DFT results

compound	space group	system	method	remark	result
OsPS	P21/c	holes	HSE06 + spin-orbit coupling	-	thermopower S with 1e+18 carriers/cm³ at 600 K 757 μV K⁻¹; thermopower S with 1e+19 carriers/cm³ at 600 K 559 μV K⁻¹; thermopower S with 1e+20 carriers/cm³ at 600 K 363 μV K⁻¹; thermopower S with 1e+21 carriers/cm³ at 600 K 174 μV K⁻¹
Na8CeSi6O18	R-3m	holes	r²SCAN + spin-orbit coupling	The holes are so heavy that they may hop rather than move in bands, which the calculation assumes	thermopower S with 1e+18 carriers/cm³ at 600 K 817 μV K⁻¹; thermopower S with 1e+19 carriers/cm³ at 600 K 619 μV K⁻¹; thermopower S with 1e+20 carriers/cm³ at 600 K 420 μV K⁻¹; thermopower S with 1e+21 carriers/cm³ at 600 K 224 μV K⁻¹
LiLa₂TaO₆	P2₁/c, no. 14	holes	r²SCAN + spin-orbit coupling	-	thermopower S with 1e+18 carriers/cm³ at 600 K 833 μV K⁻¹; thermopower S with 1e+19 carriers/cm³ at 600 K 635 μV K⁻¹; thermopower S with 1e+20 carriers/cm³ at 600 K 437 μV K⁻¹; thermopower S with 1e+21 carriers/cm³ at 600 K 238 μV K⁻¹
PrAlH6	R-3m	electrons	HSE	-	thermopower S with 1e+18 carriers/cm³ at 600 K -539 μV K⁻¹; thermopower S with 1e+19 carriers/cm³ at 600 K -349 μV K⁻¹; thermopower S with 1e+20 carriers/cm³ at 600 K -198 μV K⁻¹; thermopower S with 1e+21 carriers/cm³ at 600 K -81 μV K⁻¹
nordenskiöldine (CaSn(BO₃)₂)	-	holes	r²SCAN + spin-orbit coupling	-	thermopower S with 1e+18 carriers/cm³ at 600 K 838 μV K⁻¹; thermopower S with 1e+19 carriers/cm³ at 600 K 640 μV K⁻¹; thermopower S with 1e+20 carriers/cm³ at 600 K 441 μV K⁻¹; thermopower S with 1e+21 carriers/cm³ at 600 K 245 μV K⁻¹
BaCa₂Sb₂	P3̄m1, no. 164	free carriers (electrons)	r²SCAN + spin-orbit coupling	-	thermopower S with 1e+18 carriers/cm³ at 600 K -621 μV K⁻¹; thermopower S with 1e+19 carriers/cm³ at 600 K -423 μV K⁻¹; thermopower S with 1e+20 carriers/cm³ at 600 K -231 μV K⁻¹; thermopower S with 1e+21 carriers/cm³ at 600 K -77 μV K⁻¹
orthorhombic Sr₂SiO₄	-	holes	HSE06 + spin-orbit coupling	-	thermopower S with 1e+18 carriers/cm³ at 600 K 772 μV K⁻¹; thermopower S with 1e+19 carriers/cm³ at 600 K 574 μV K⁻¹; thermopower S with 1e+20 carriers/cm³ at 600 K 378 μV K⁻¹; thermopower S with 1e+21 carriers/cm³ at 600 K 192 μV K⁻¹
PtGeSe	Pca2₁, no. 29	free carriers (electrons)	r²SCAN + spin-orbit coupling	The undoped crystal's own electrons and holes change the coefficient by 10 μV/K or more up to 10¹⁸ per cm³ at 600 K and up to 10¹⁹ at 900 K, and the second set's often at heavier doping and lower temperature too. Those values hang on the gap, and on giving electrons and holes the same relaxation time. r2SCAN usually makes a gap too narrow. HSE06 gives these bands a gap of 0.86 eV	thermopower S with 1e+18 carriers/cm³ at 600 K -478 μV K⁻¹; thermopower S with 1e+19 carriers/cm³ at 600 K -298 μV K⁻¹; thermopower S with 1e+20 carriers/cm³ at 600 K -141 μV K⁻¹; thermopower S with 1e+21 carriers/cm³ at 600 K -66 μV K⁻¹
Cd2TeSe	I-42d	holes	HSE06 + spin-orbit coupling	-	thermopower S with 1e+18 carriers/cm³ at 600 K 583 μV K⁻¹; thermopower S with 1e+19 carriers/cm³ at 600 K 387 μV K⁻¹; thermopower S with 1e+20 carriers/cm³ at 600 K 203 μV K⁻¹; thermopower S with 1e+21 carriers/cm³ at 600 K 73 μV K⁻¹
BaAg₂GeSe₄	I222, no. 23	holes	r²SCAN + spin-orbit coupling	The undoped crystal's own electrons and holes change the coefficient by 10 μV/K or more up to 10¹⁸ per cm³ at 600 K and up to 10¹⁹ at 900 K, and the second set's often at heavier doping and lower temperature too. Those values hang on the gap, and on giving electrons and holes the same relaxation time. r2SCAN usually makes a gap too narrow. HSE06 gives these bands a gap of 0.93 eV	thermopower S with 1e+18 carriers/cm³ at 600 K 360 μV K⁻¹; thermopower S with 1e+19 carriers/cm³ at 600 K 269 μV K⁻¹; thermopower S with 1e+20 carriers/cm³ at 600 K 106 μV K⁻¹
Cd₄BeS₅	I4̄, no. 82	free carriers (electrons)	HSE06 + spin-orbit coupling	-	thermopower S with 1e+18 carriers/cm³ at 600 K -380 μV K⁻¹; thermopower S with 1e+19 carriers/cm³ at 600 K -193 μV K⁻¹; thermopower S with 1e+20 carriers/cm³ at 600 K -62 μV K⁻¹
YHfSbO₆	P3̄1c, no. 163	holes	HSE06 + spin-orbit coupling	The holes are so heavy that they may hop rather than move in bands, which the calculation assumes	thermopower S with 1e+18 carriers/cm³ at 600 K 865 μV K⁻¹; thermopower S with 1e+19 carriers/cm³ at 600 K 666 μV K⁻¹; thermopower S with 1e+20 carriers/cm³ at 600 K 468 μV K⁻¹; thermopower S with 1e+21 carriers/cm³ at 600 K 269 μV K⁻¹
Pb₂ZrTiO₆	P4mm, no. 99	holes	r²SCAN + spin-orbit coupling	-	thermopower S with 1e+18 carriers/cm³ at 600 K 590 μV K⁻¹; thermopower S with 1e+19 carriers/cm³ at 600 K 393 μV K⁻¹; thermopower S with 1e+20 carriers/cm³ at 600 K 203 μV K⁻¹; thermopower S with 1e+21 carriers/cm³ at 600 K 69 μV K⁻¹
SrLa₂O₄	Cmcm, no. 63	holes	r²SCAN + spin-orbit coupling	-	thermopower S with 1e+18 carriers/cm³ at 600 K 795 μV K⁻¹; thermopower S with 1e+19 carriers/cm³ at 600 K 597 μV K⁻¹; thermopower S with 1e+20 carriers/cm³ at 600 K 398 μV K⁻¹; thermopower S with 1e+21 carriers/cm³ at 600 K 200 μV K⁻¹
Zn₂TeSe	Cm, no. 8	holes	HSE06 + spin-orbit coupling	-	thermopower S with 1e+18 carriers/cm³ at 600 K 533 μV K⁻¹; thermopower S with 1e+19 carriers/cm³ at 600 K 340 μV K⁻¹; thermopower S with 1e+20 carriers/cm³ at 600 K 177 μV K⁻¹; thermopower S with 1e+21 carriers/cm³ at 600 K 68 μV K⁻¹
AuAsO₄	C2/c, no. 15	free carriers (electrons)	HSE06 + spin-orbit coupling	-	thermopower S with 1e+18 carriers/cm³ at 600 K -798 μV K⁻¹; thermopower S with 1e+19 carriers/cm³ at 600 K -600 μV K⁻¹; thermopower S with 1e+20 carriers/cm³ at 600 K -402 μV K⁻¹; thermopower S with 1e+21 carriers/cm³ at 600 K -210 μV K⁻¹